At the r²SCAN level, polar orthorhombic ZrO$_2$ (space group 29) with cation-site Be at 3.12% and compensating O vacancies on 1.56% of the O sublattice (ε = 0% (biaxial), (001) film, Zr$_{31}$BeO$_{63}$ SQS supercell, uniform P reversal, spacer and polar layers trading places) (remark: not checked against measurements) shows a relative energy of the reversed state (initial state = 0, dopants not redistributed) of -4.1 meV per formula unit and a spontaneous polarization P$_s$ (half the switched charge along c) of 43.8 μC/cm². At the HSE06 ΔSCF on r²SCAN geometries level, the O atom (of those within 4 Å) whose 1s level changes most at an O vacancy (charge 0) in low-density non-crystalline InGaZnO$_4$ (mass density 4.75 g/cm³) (remark: not checked against measurements; a learned potential made the glass; some sites aren't minima in HSE06; some sites include a lasting rearrangement of the glass) shows an average O 1s chemical shift from the mean oxygen binding energy in the defect-free film (32 sites) of -0.20 eV, a minimum ΔE$_B$(O 1s) over 32 sites, referenced to the mean for O in the defect-free film of -1.06 eV, a highest O 1s core-level shift among 32 sites, relative to the mean O 1s binding energy of the defect-free film of 0.67 eV and a 1σ spread of the O 1s core-level binding-energy shift over 32 sites of 0.47 eV. According to G0W0@ωB97X-D3(BJ)//ωB97X-D3(BJ), gaseous TiCl2(OMe)2 (name: dichlorodimethoxotitanium) (remark: not checked against measurements) has an ionisation energy of occupied level 13, counted from the highest, degenerate levels grouped of 31.0 eV. At the rev-vdW-DF2 level, H$_2$ adsorbed on a Ru(0001) slab already carrying 1.9 Me-amd per nm² (1.59 nm² cell, Me-amd: N,N'-dimethylacetamidinate) (remark: this method missed its lab check on clean surfaces; it may split as it lands; the clean surface's cell may differ in width) shows a ΔΔE_ads vs. clean surface (positive = weaker binding) of 0.04 eV. At the PBEsol ΔSCF on r²SCAN+rVV10 geometries level, a surface As atom (bonded to 3 Ga, and to Ga of the adsorbate; 0.1 Å below the adsorbate-free surface's top heavy atom) beside intact adsorbed GaMe3 on bare GaAs(110) (coverage 0.74 per nm²) (remark: its lab check passed, but had no case like this; at best metastable, as a reacted form is lower) shows a ΔE$_B$(As 3d5/2) relative to the substrate line of 0.01 eV. At the PBEsol on rescaled r²SCAN geometries level, a free-standing 0.72 nm thick (10-10) film of Re in P63/mmc (6 atomic layers, both faces Re-terminated and cut 0.80 Å above the next layer, 300 K, current along [0001]) (remark: not checked against measurements) shows a width-normalized ballistic conductance at ΔE$_F$ = -0.2 eV of 12.2 G₀/nm, a width-normalized ballistic conductance at ΔE$_F$ = -0.1 eV of 10.9 G₀/nm, a width-normalized ballistic conductance at ΔE$_F$ = +0.1 eV of 8.78 G₀/nm and a width-normalized ballistic conductance at ΔE$_F$ = +0.2 eV of 8.39 G₀/nm. According to r²SCAN, an O atom (bonded to 1 In, 1 Ga and 1 Zn; 3.34 Å from the defect) at interstitial H (charge -1; as a hydroxyl; nearest metals Zn at 2.4 Å, Zn at 2.4 Å, Ga at 2.6 Å, In at 2.7 Å and Ga at 3.0 Å) in non-crystalline In–Ga–Zn oxide with [In]:[Ga]:[Zn] = 1:3:6 (remark: not checked against measurements; a learned potential made the glass; metals trap two of the electrons, and in HSE06 such forms are almost never as stable as charge +1; includes a lasting rearrangement of the glass; without the cell's charged background, about 0.2 eV higher per unit of positive charge; with the core hole its sign may differ) has an O 1s binding energy shift in the initial-state approximation, relative to the O mean in the pristine film of -0.47 eV and an initial-state contribution to the O 1s binding energy shift, referenced to the same atom with no defect present of -0.63 eV. According to LAK on r²SCAN geometries, a Ga atom (bonded to 4 O; 2.95 Å from the defect) at an O vacancy (charge +2; the missing O was bonded to 2 Ga and 1 Zn; nearest metals Ga at 2.0 Å, Zn at 2.2 Å, Ga at 2.2 Å, Ga at 2.9 Å and Ga at 2.9 Å) in amorphous In-Ga-Zn oxide (In:Ga:Zn = 1:3:2) (remark: such values missed their lab check; a learned potential made the glass) has a ⁷¹Ga quadrupole coupling C_Q (eQV_zz/h) of 23.1 MHz.